amorphous Si0.87C0.06O0.07 (ρ = 2.470 g/cm³) by r²SCAN+rVV10 (remark: a learned potential made the glass) => p 2.0 GPa
amorphous Zr0.6Bi0.4O1.8 by r²SCAN+rVV10 (remark: a learned potential made the glass; this method failed its lab check; its conductivities tend to be low) => κ_AF at 100 K 0.347 W/m-K, κ_AF at 150 K 0.491 W/m-K, κ_AF at 200 K 0.595 W/m-K, κ_AF at 250 K 0.667 W/m-K, κ_AF at 400 K 0.778 W/m-K, κ_AF at 500 K 0.810 W/m-K
amorphous silicon aluminum titanium oxynitride (Al/(Si+Al+Ti) = 0.44, Ti/(Si+Al+Ti) = 0.1, N/(N+O) = 0.21) by r2SCAN (remark: a learned potential made the glass) => formation energy per atom -2.567 eV per atom
amorphous Ge0.85Si0.1La0.05O1.98 by r²SCAN+rVV10 (remark: a learned potential made the glass; this method failed its lab check; its conductivities tend to be low) => κ_AF at 600 K 0.678 W/m-K
amorphous Ge28Te45S17Se10 by r²SCAN+rVV10 (remark: a learned potential made the glass) => specific heat capacity in the harmonic approximation at 500 K 0.268 J g⁻¹ K⁻¹, specific heat capacity in the harmonic approximation at 600 K 0.270 J g⁻¹ K⁻¹
amorphous Hf0.66Si0.25Al0.09O1.955 by r²SCAN+rVV10 (remark: a learned potential made the glass) => optical relative permittivity ε_opt 3.66, static relative permittivity 14.1
Ti0.5Cu0.29B0.21 glass by r2SCAN (remark: a learned potential made the glass; this method failed its lab check) => κ_total(100 K) 1.72 W/m-K, κ_total(150 K) 2.46 W/m-K, κ_total(200 K) 3.15 W/m-K, κ_total(250 K) 3.81 W/m-K, κ_total(400 K) 5.75 W/m-K, κ_total(500 K) 7.04 W/m-K
amorphous Ge36Te42Se22 by r²SCAN+rVV10 (remark: a learned potential made the glass; this method failed its lab check; its conductivities tend to be low) => Allen–Feldman thermal conductivity κ_AF at 300 K 0.135 W/m-K, thermal diffusivity κ/(ρc) at 300 K 0.108 mm²/s